1. the gas-phase dissociation TaCl4(OCH2CF3)⁺ (rearranged) → TaCl3(OCH2CF3)⁺ + Cl: ωB97M-V//ωB97X-D3(BJ) (remark: not checked against measurements) dissociation energy at 0 K 0.61 eV
2. clean p(2×2)-reconstructed Si(100) surface with asymmetric dimers compared with amorphous Al2O3 bearing 7.2 OH groups per nm², initial uptake of BCl3 with no inhibitor, precursor at 10 Pa: transition-state theory on r²SCAN+rVV10 (no better than guessing on published processes) (remark: this method missed its lab check on sticking probabilities; first steps on ideal surfaces, not a film's selectivity; one patch of a glass that a learned potential made; the slab has a lower form; this approach missed its lab check on selectivity; uptake on bare Si may be too high) log10 of the uptake rate on bare Si over that on Al2O3 (400 °C) -0.1
3. gas-phase reaction SMe2 → SMe + Me: PBE0-D3(BJ) (remark: not checked against measurements) bond dissociation enthalpy at 298 K 300.0 kJ/mol, reaction entropy at 298 K and 1 bar 156 J/(mol K)
4. AlMe3 adsorbed on amorphous SiO2 with 4.1 Si-CH3 per nm², coverage 0.69 per nm², intact: r²SCAN+rVV10 (remark: one small patch, and a learned potential made the glass; at best metastable, as a reacted form is lower in r2SCAN+rVV10) net Bader charge on the adsorbate 0.02 e, vacuum level shift on adsorption 0.60 eV
5. the reaction Ru(dmbd)(CO)3* → Ru(CO)3* + dmbd* on Ru(0001), dmbd: 2,3-dimethylbutadiene: RPBE//rev-vdW-DF2 (remark: this method puts whole depositions too far uphill; a ligand is bound by another atom than usual) reaction energy (each species adsorbed separately) -0.50 eV
6. clean (110) facet of W, reaction Ru(EtCp)(NC4H4) → Ru(EtCp)* + NC4H4* (Ru(EtCp)(NC4H4) = (ethylcyclopentadienyl)(pyrrolyl)ruthenium), 1.13 nm² cell: RPBE//r²SCAN+rVV10 (remark: r2SCAN+rVV10 missed its lab check on barriers; a higher saddle may lie on the way; crowded by its periodic images; the adsorbed molecule has a nearly broken bond) activation barrier (from the adsorbed state) 0.94 eV
7. a-InGaZnO4 obtained at a quenching rate of 270 K ps⁻¹, O atom (bonded to 2 In and 2 Zn; 3.48 Å from the defect) at interstitial H (charge +1; as a hydroxyl; nearest metals Ga at 2.5 Å, Zn at 2.5 Å, Ga at 2.7 Å, Ga at 3.4 Å and In at 3.4 Å): HSE06 on r²SCAN geometries (remark: such values missed their lab check; a learned potential made the glass) quadrupole coupling C_Q of ¹⁷O -2.07 MHz
8. amorphous indium-gallium oxide (1:1 In:Ga), O atom (bonded to 3 In; 3.32 Å from the defect) at an O vacancy (charge 0; the missing O was bonded to 1 In and 2 Ga; nearest metals Ga at 1.5 Å, Ga at 1.6 Å, In at 2.3 Å, In at 3.5 Å and Ga at 3.6 Å): HSE06 on r²SCAN geometries (remark: such values missed their lab check; a learned potential made the glass; includes a lasting rearrangement of the glass) quadrupole coupling C_Q of ¹⁷O 4.85 MHz
9. baddeleyite-type hafnia, interstitial Cu, charge +3, atom: O with 1 Cu at 1.83 Å and 3 Hf at 2.18 to 2.24 Å, 1.8 Å from the defect: r²SCAN ΔSCF (remark: such values missed their lab check) initial-state part of the O 1s shift (relative to the same site in the perfect crystal) 2.06 eV
10. hydroxylated monoclinic ZrO2(-111) with 4.5 bridging OH nm⁻², tricarbonyl(trimethylenemethane)ruthenium adsorbed on a full inhibitor layer of trimethoxy(propyl)silane (bound by Si(nPr)(OMe)3 + H* → SiC5H13O2* + CH4O; 2.3 per nm²), 1.33 nm² cell, gas at 10 Pa: transition-state theory on optB88-vdW//r²SCAN+rVV10 (remark: not checked against measurements; with estimated vibrations) log10 of the equilibrium fractional coverage by the intact molecule, ignoring reactions (250 °C) -8.9
11. gas-phase ion-pair formation e⁻ + Zr(NCO)(OMe)3 → Zr(OMe)3⁺ + NCO⁻ + e⁻: ωB97M-V//ωB97X-D3(BJ) (remark: not checked against measurements) thermochemical threshold energy at 0 K 7.62 eV
12. amorphous phase of In-Ga-Zn-O with 1:2:1 cation stoichiometry, O atom (of a hydroxyl; neighbours Ga at 1.87 Å (which has 4 O), Zn at 1.98 Å (4 O); H at 0.987 Å; 0.99 Å from the defect) at interstitial H (charge +1; as a hydroxyl; nearest metals Zn at 2.4 Å, Ga at 2.4 Å, In at 2.4 Å, Ga at 2.8 Å and In at 2.8 Å), 1 eV broadening, energy scale calibrated to ZnO's measured peak: LAK with a full core hole on r²SCAN geometries (remark: not checked against measurements; a learned potential made the glass) peak cross-section of the O K-edge absorption (1st of 2 peaks) 1.50 Mb, peak cross-section of the O K-edge absorption (2nd of 2 peaks) 0.67 Mb